First-principles data

Calculations on a NaCl-type neptunium antimonide(001) slab (t_film = 12.2 Å) with PBEsol+SOC yield a surface energy γ of 0.8 J m⁻².
Calculations on the (100) surface of La8AgSn2 (space group C2/m) (9.4 Å film) with BEEF-vdW (remark: doubtful: it includes the strain energy of another functional's geometry) yield a surface energy γ of 0.9 J m⁻².
Calculations on a Ni₈SnAs₂(001) slab (space group P1̄, no. 2) (t_film = 18.0 Å) with hybrid DFT (HSE06) (remark: doubtful: it includes the strain energy of another functional's geometry) yield a surface energy γ of 1.7 J m⁻².
Calculations on a Ti₄IrRh(110) slab (space group P4/mmm, no. 123) (t_film = 8.6 Å) with rev-vdW-DF2 (remark: doubtful: it includes the strain energy of another functional's geometry) yield a surface energy γ of 2.4 J m⁻².
Calculations on a MgCuAs(112̄0) slab (space group P3m1, no. 156) (t_film = 6.2 Å) with AM05 (remark: doubtful: it includes the strain energy of another functional's geometry) yield a surface energy γ of 0.9 J m⁻².
With DFT (r2SCAN), we obtain for an AuSb(100) slab (space group Pnma, no. 62) (t_film = 12.3 Å) (remark: doubtful) a surface energy γ of 0.7 J m⁻².
Calculations on the (110) facet of tin monoselenide (SnSe) (space group I4/mmm, no. 139) (t_film = 6.0 Å) with DFT (PBEsol) yield a surface energy γ of 0.2 J m⁻².
Calculations on the (010) surface of Ba2GeO2S2 (space group P21/m) (9.2 Å film) with r2SCAN+D3(BJ) yield a surface energy γ of 0.6 J m⁻².
Calculations on the (001) facet of potassium dithiomolybdate (K₂MoO₂S₂) (space group C2/c, no. 15) (t_film = 12.3 Å) with hybrid DFT (HSE06) yield a surface energy γ of 0.1 J m⁻².
With GAM, we obtain for a PdAgZnIn(110) slab (space group F4̄3m, no. 216) (t_film = 9.0 Å) a surface energy γ of 0.8 J m⁻².
With PET-OMat-S (machine-learned potential), we obtain for a TaNbMoP₃(010) slab (space group Cm, no. 8) (t_film = 9.8 Å) a surface energy γ of 2.3 J m⁻².
Calculations on the (10-11) surface of Mg2ScPd2 (space group P-3m1) (12.7 Å film) with TM (remark: doubtful: it includes the strain energy of another functional's geometry) yield a surface energy γ of 1.3 J m⁻².
With HSE12s, we obtain for a CoPtNi₂Al₂(110) slab (space group P4mm, no. 99) (t_film = 8.0 Å) (remark: doubtful: it includes the strain energy of another functional's geometry) a surface energy γ of 1.4 J m⁻².
With r2SCAN+D3(BJ)+SOC, we obtain for the (001) facet of tellurium (Te) (space group Pm3̄m, no. 221) (t_film = 9.5 Å) (remark: doubtful: the cells may differ in a second way, such as a distortion that only some of them made, so their differences needn't come from the stated change) a surface energy γ of 0.3 J m⁻².
With DFT (r2SCAN), we obtain for an ordered InCl₀.₆I₀.₄(100) slab (space group C2/m, no. 12) (t_film = 6.3 Å) a surface energy γ of 0.1 J m⁻².
Calculations on the (001) surface of LaRuSn (space group C2/m) (5.0 Å film) with DFT (r2SCAN) yield a surface energy γ of 0.7 J m⁻².
Calculations on a TiCu₂Ga(110) slab (space group Fm3̄m, no. 225) (t_film = 8.4 Å) with DFT-LDA (remark: doubtful: it includes the strain energy of another functional's geometry) yield a surface energy γ of 2.0 J m⁻².
Calculations on the (100) surface of YbCuSb2 (space group P4/nmm) (12.9 Å film) with MACE-MPA-0 (machine-learned potential) yield a surface energy γ of 0.6 J m⁻².
Calculations on the (010) surface of In3P2As (space group Cc) (6.3 Å film) with DFT (r2SCAN) yield a surface energy γ of 0.7 J m⁻².
With HISS, we obtain for an IrCo₂(112̄0) slab (space group P6̄m2, no. 187) (t_film = 6.5 Å) (remark: not the ground state; doubtful: it includes the strain energy of another functional's geometry) a surface energy γ of 1.8 J m⁻².
Calculations on a RuPt₅(110) slab (space group P4/mmm, no. 123) (t_film = 7.7 Å) with r2SCAN+D3(BJ) yield a surface energy γ of 2.8 J m⁻².
With DFT (r2SCAN), we obtain for the (110) surface of Co2Ni (space group I4/mmm) (8.6 Å film) (remark: doubtful: it includes the strain energy of another functional's geometry) a surface energy γ of 2.4 J m⁻².
With DFT (PBEsol), we obtain for a CaY₈(110) slab (space group I4/mmm, no. 139) (t_film = 15.0 Å) a surface energy γ of 1.1 J m⁻².
With hybrid DFT (HSE06), we obtain for a Hf₅Fe₄Zn(110) slab (space group P4/mmm, no. 123) (t_film = 8.8 Å) (remark: doubtful: it includes the strain energy of another functional's geometry) a surface energy γ of 2.6 J m⁻².